DFT results

MACE-MPA-0 (machine-learned potential) gives In2Ga3P3Sb2 [R3m] a lowest zone-center optical phonon frequency (negative if imaginary) of 28.04 cm^-1.
DFT-PBEsol predicts that Cd4SnSe5 [Imm2] (remark: without LO-TO splitting) has a highest optical phonon frequency at Γ of 189 cm^-1.
DFT-r2SCAN gives HfNbN2 [Pmma] a DOS within ~0.2 eV of E_F of 0.420 states/eV per atom.
DFT-r2SCAN gives RbNa2CuO2 [I4/mmm] a mean atomic volume of 16.9 Å3/atom.